Calculated properties

Within ωB97M-V//ωB97X-D3(BJ), the gas-phase dissociative electron attachment e⁻ + SiF2(NHtBu) → SiF2⁻ + NHtBu (remark: not checked against measurements) is found to have a thermochemical threshold energy at 0 K of 1.95 eV.
the dissociation of AlCl(OH)2⁻ into Al(OH)2⁻ and Cl in the gas phase was studied in ωB97M-V//ωB97X-D3(BJ) (remark: not checked against measurements), where its dissociation energy at 0 K equals 4.01 eV.
Within r2SCAN meta-GGA, the 96 O atoms in non-crystalline InGaZnO$_{4}$ formed by cooling at 270 kelvin per picosecond (defect-free, quenched sample 6) (remark: such values missed their lab check; a learned potential made the glass) is found to have a mean size of the quadrupole coupling C_Q of ¹⁷O (over all) of 3.80 MHz, a mean size of the quadrupole coupling C_Q of ¹⁷O (over the 48 bonded to 3 metals) of 4.77 MHz and a mean size of the quadrupole coupling C_Q of ¹⁷O (over the 47 bonded to 4 metals) of 2.79 MHz.
Within rev-vdW-DF2, Ta(HBr)(NH) adsorbed on N-terminated ε-TaN(10-11) is found to have a shortest bond from adsorbate Ta to surface N of 2.04 Å, a shortest bond from adsorbate Ta to surface Ta of 2.75 Å, a shortest bond from adsorbate N to surface Ta of 2.15 Å, a Ta-Br bond length within the adsorbate of 2.66 Å, a Br-H bond length within the adsorbate of 1.53 Å and a Ta-N bond length within the adsorbate of 2.02 Å.
The band of the bend of SiH bonded to Ge and two Si (2 modes per cell) at the reacting site before the step SiH4(g) → SiH3* + H* (at two bonded surface atoms (bare Ge and bare Ge)) on (110)-oriented silicon with hydrogen surface termination outside the reaction site (1.3 nm² cell) was studied in DFT (PBEsol) (remark: not checked against measurements; rough, from few k-points), where its infrared intensity (per cell, summed over both in-plane directions) equals 510 km/mol.
gaseous FeCl2(CO)2⁺ (sextet, cation of: dicarbonyldichloroiron) was studied in ωB97X-D3(BJ) (remark: a ground state's spin is unsure), where its zero-point energy equals 0.474 eV, its lowest harmonic wavenumber equals 40 cm-1 and its highest harmonic wavenumber equals 2363 cm-1.
Within B2GP-PLYP-D3(BJ)//ωB97X-D3(BJ), the gas-phase dissociative ionization e⁻ + Hf(CH2Ph)Cl3 → Hf(CH2Ph)Cl2⁺ (rearranged) + Cl + 2 e⁻ (remark: not checked against measurements) is found to have a thermochemical threshold energy at 0 K of 10.70 eV.
Within r2SCAN meta-GGA, monoclinic (P21/c) Hf0.5Zr0.5O2 with Ca on 3.12% of the cation sites, compensating vacancies on 1.56% of the O sites and uncompensated vacancies on 1.56% of the O sites (stress-free, one quasi-random Zr16Hf15CaO62 cell) (remark: not checked against measurements) is found to have a shortest edge of the pseudocubic cell of 5.143 Å, a middle edge of the pseudocubic cell of 5.203 Å and a longest edge of the pseudocubic cell of 5.320 Å.
Within RPBE + a Boltzmann size-effect model, L10 CuAu [P4/mmm] ((111) top surface, current in that plane and perpendicular to [1-10], single crystal with fully diffuse surfaces) (remark: not checked against measurements; its bulk resistivity comes from a calculation that missed its lab check; the lattice has imaginary phonons at 295 K in one or more functionals) is found to have a square-wire resistivity at 295 K (5 nm wide) of 18.6 μΩ cm, a square-wire resistivity at 295 K (10 nm wide) of 11.4 μΩ cm and a square-wire resistivity at 295 K (20 nm wide) of 7.55 μΩ cm.
An O atom (bonded to C; 5.3 Å above the adsorbate-free surface's top heavy atom) of intact adsorbed Mo(CO)6 on clean m-HfO$_{2}$(-111) (coverage 0.76 per nm²) was studied in HSE06 ΔSCF on r²SCAN+rVV10 geometries (remark: not checked against measurements), where its core-level O 1s binding-energy shift (relative to O bonded to C in gaseous hexacarbonylmolybdenum) equals -1.87 eV.
The reaction O-H* + MoO2Cl2 → O-MoO2Cl* + HCl at a full inhibitor layer of bis(dimethylamino)dimethylsilane (bound by SiMe2(NMe2)2 + H* → SiC4H12N* + C2H7N; 2.3 per nm²), less one molecule per cell, on hydroxylated ZrO$_{2}$(-111) in the monoclinic phase, with 4.5 bridging OH/nm² (1.33 nm² cell) was studied in optB88-vdW//r²SCAN+rVV10 (remark: not checked against measurements; from a constrained structure, not a true saddle; the true top may be higher), where its transition-state energy (relative to the separated reactants) equals -1.99 eV, its activation barrier (from the adsorbed state) equals 0.59 eV and its shift of the transition-state energy by the inhibitor (inhibited less uninhibited surface, each at its best site) equals -0.12 eV.
the reaction Ru(C2H5)Cp(CO)2* → Ru(CH3CH)Cp(CO)2* + H* on Ru(0001) precovered with 7.5 H per nm² (1.59 nm² cell) was studied in harmonic transition-state theory on rev-vdW-DF2 (remark: this method missed its lab check on clean surfaces' barriers; may be too fast, as any rise to the separated fragments isn't counted), where its log10 of the forward rate constant in s⁻¹ (200 °C) equals 11.8, its log10 of the forward rate constant in s⁻¹ (300 °C) equals 12.0, its log10 of the forward rate constant in s⁻¹ (400 °C) equals 12.2 and its log10 of the reaction probability per collision from the gas (300 °C, if the layer doesn't block it) equals 0.0.